Simulation summary

## densified a-SiO2, one Ne atom, single-cell bottleneck in a ring containing 10 silicon and 10 oxygen atoms, center-to-nearest-atom distance 1.84 Å in the pristine glass, closest approach 2.28 Å between Ne and O, evaluated at the transition state
r²SCAN+rVV10 results
remark: the glass is a bond-switching model
Bader charge on Ne: -0.03 e
maximum host-atom displacement: 0.45 angstrom
glass strain energy: 0.35 eV

## Si32P4O74 supercell representing PSG with Si/P = 8, one Ne atom, transition state, bottleneck of one cell, ring atoms: 9 Si, 1 P and 10 O, center to nearest atom of unperturbed glass: 2.15 Å, shortest contact: 2.46 Å for Ne–O
r²SCAN+rVV10 results
remark: the glass is a bond-switching model
Bader charge on Ne: -0.03 e
maximum host-atom displacement: 0.35 angstrom
glass strain energy: 0.14 eV

## H12Si108 model of a-Si:H with 10% H, one Ne atom, TS geometry, diffusion bottleneck of a single cell, 11-atom Si ring, center 1.47 Å from the nearest atom of the guest-free host, shortest contact d(Ne–H) = 2.11 Å
r²SCAN+rVV10 results
remark: a learned potential made the glass; the top is approximate, as no saddle converged
Bader charge on Ne: -0.09 e
maximum host-atom displacement: 0.67 angstrom
glass strain energy: 0.47 eV

## a-BN (sp²), one Ne atom, single-cell bottleneck in a ring containing 7 boron and 7 nitrogen atoms, center-to-nearest-atom distance 2.01 Å in the pristine glass, closest approach 2.27 Å between Ne and N, evaluated at the transition state
r²SCAN+rVV10 results
remark: the glass is a bond-switching model
Bader charge on Ne: -0.06 e
maximum host-atom displacement: 0.31 angstrom
glass strain energy: 0.67 eV

## amorphous ZrO2, one Ne atom, at one cell's lowest site, centred 2.32 Å from the nearest atom of the undisturbed glass, closest contact Ne to O 2.48 Å, at rest
r²SCAN+rVV10 results
remark: a learned potential made the glass
Bader charge on Ne: -0.05 e
maximum host-atom displacement: 0.16 angstrom
glass strain energy: 0.07 eV

## amorphous SiOCN (hydrogen content 11 at.%, cell composition Si40O40N18C10H14), one Ne atom, site of lowest insertion energy in one supercell, nearest atom of the unperturbed glass 2.68 Å from its center, tightest contact Ne–H 2.70 Å, thermal motion neglected
r²SCAN+rVV10 results
remark: the glass is a bond-switching model
Bader charge on Ne: -0.01 e
maximum host-atom displacement: 0.03 angstrom
glass strain energy: 0.00 eV

## vitreous Al2O3, one Ne atom, single-cell bottleneck in a ring containing 5 aluminum and 5 oxygen atoms, center-to-nearest-atom distance 1.81 Å in the pristine glass, closest approach 2.13 Å between Ne and O, evaluated at the transition state
r²SCAN+rVV10 results
remark: a learned potential made the glass; bonds of the glass change
Bader charge on Ne: -0.08 e
maximum host-atom displacement: 0.43 angstrom
glass strain energy: 0.76 eV

## amorphous silicon oxycarbide with 9% C and no H (modelled as Si42C10O64), one Ne atom, at one cell's lowest site, centred 2.92 Å from the nearest atom of the undisturbed glass, closest contact Ne to O 2.92 Å, at rest
r²SCAN+rVV10 results
remark: the glass is a bond-switching model
Bader charge on Ne: -0.01 e
maximum host-atom displacement: 0.07 angstrom
glass strain energy: 0.00 eV

## amorphous SiBCN (hydrogen content 8 at.%, cell composition Si28B24N54C8H10), one Ne atom, at one cell's bottleneck, in a ring of 6 Si, 3 B, 2 C and 7 N atoms, centred 1.53 Å from the nearest atom of the undisturbed glass, closest contact Ne to H 1.89 Å, at the transition state
r²SCAN+rVV10 results
remark: the glass is a bond-switching model
Bader charge on Ne: -0.04 e
maximum host-atom displacement: 0.49 angstrom
glass strain energy: 0.14 eV

## a-SiCN:H with 39 at.% H (modeled as Si36N22C28H54), one Ne atom, TS at the diffusion bottleneck of one supercell, ring containing 12 Si, 5 C and 7 N, centred 1.75 Å from the nearest atom of the undistorted network, closest approach Ne···H 2.01 Å
r²SCAN+rVV10 results
remark: the glass is a bond-switching model
Bader charge on Ne: -0.04 e
maximum host-atom displacement: 0.26 angstrom
glass strain energy: 0.21 eV

## organosilicate glass (SiCOH) with two methyl groups to three Si (modelled as Si27C18O45H54), one Ne atom, at one cell's bottleneck, centred 1.88 Å from the nearest atom of the undisturbed glass, closest contact Ne to H 2.09 Å, at the transition state
r²SCAN+rVV10 results
remark: the glass is a bond-switching model
Bader charge on Ne: -0.03 e
maximum host-atom displacement: 0.36 angstrom
glass strain energy: 0.09 eV

## amorphous SiO2 with one OH group to six Si (modelled as Si36O75H6), one Ne atom, at one cell's lowest site, centred 3.15 Å from the nearest atom of the undisturbed glass, closest contact Ne to O 3.15 Å, at rest
r²SCAN+rVV10 results
remark: the glass is a bond-switching model
Bader charge on Ne: -0.01 e
maximum host-atom displacement: 0.03 angstrom
glass strain energy: 0.00 eV

## F-doped silicon oxide (SiOF) with 7 at.% F (amorphous Si36F8O68 model), one Ne atom, single-cell bottleneck in a ring containing 8 silicon and 8 oxygen atoms, center-to-nearest-atom distance 2.38 Å in the pristine glass, closest approach 2.58 Å between Ne and O, evaluated at the transition state
r²SCAN+rVV10 results
remark: the glass is a bond-switching model
Bader charge on Ne: -0.02 e
maximum host-atom displacement: 0.20 angstrom
glass strain energy: 0.06 eV

## vitreous Si3N4, one Ne atom, single-cell bottleneck in a ring containing 5 silicon and 5 nitrogen atoms, center-to-nearest-atom distance 2.01 Å in the pristine glass, closest approach 2.23 Å between Ne and N, evaluated at the transition state
r²SCAN+rVV10 results
remark: a learned potential made the glass
Bader charge on Ne: -0.09 e
maximum host-atom displacement: 0.26 angstrom
glass strain energy: 0.67 eV

## a-SiCN:H with 21 at.% H (modeled as Si46N32C26H28), one Ne atom, site of lowest insertion energy in one supercell, nearest atom of the unperturbed glass 2.34 Å from its center, tightest contact Ne–H 2.35 Å, thermal motion neglected
r²SCAN+rVV10 results
remark: the glass is a bond-switching model; bonds of the glass change; counted from a lower form of the glass
Bader charge on Ne: -0.02 e
maximum host-atom displacement: 0.58 angstrom
glass strain energy: 0.00 eV

## amorphous Si4O5N2, one Ne atom, at one cell's bottleneck, in a ring of 7 Si, 3 N and 4 O atoms, centred 2.17 Å from the nearest atom of the undisturbed glass, closest contact Ne to O 2.34 Å, at the transition state
r²SCAN+rVV10 results
remark: a learned potential made the glass; the top is approximate, as no saddle converged
Bader charge on Ne: -0.05 e
maximum host-atom displacement: 0.21 angstrom
glass strain energy: 0.21 eV

## amorphous TiO2, one Ne atom, at one cell's bottleneck, in a ring of 7 Ti and 7 O atoms, centred 1.62 Å from the nearest atom of the undisturbed glass, closest contact Ne to O 2.18 Å, at the transition state
r²SCAN+rVV10 results
remark: a learned potential made the glass; bonds of the glass change; the barrier is only a lower bound for its path
Bader charge on Ne: -0.06 e
maximum host-atom displacement: 0.82 angstrom
glass strain energy: 0.77 eV